First-principles data

r2SCAN gives Na14Al4O13 in P21/c a nearest-neighbour Al–O distance of 1.74 Å and a nearest-neighbour Na–O distance of 2.21 Å.

r2SCAN+rVV10 gives K3Sm2AcTe6 in C2/m a nearest-neighbour Sm–Te distance of 3.16 Å, a nearest-neighbour Ac–Te distance of 3.30 Å and a nearest-neighbour K–Te distance of 3.43 Å.